Simulation summary

Calculations on the FeBi2F8(1 1 0) surface (space group C2/m) (11.5 Å film) with HSE06 hybrid DFT yield a surface formation energy of 0.44 J/m^2.
With EAM (force field), we obtain for the FeCo2(1 1 0) surface (space group C2/m) (10.2 Å film) a surface formation energy of 2.08 J/m^2.